DFT results

Task: estimate the PBEsol result for N diffusion along the symmetrical [1-10] tilt boundary (Σ = 3, (111) boundary plane) in face-centred cubic Ir (remark: the same calculation in r2SCAN missed its lab check).
Answer: segregation energy referenced to the solute's lowest-energy site in bulk Ir (negative values favor segregation) -0.09 eV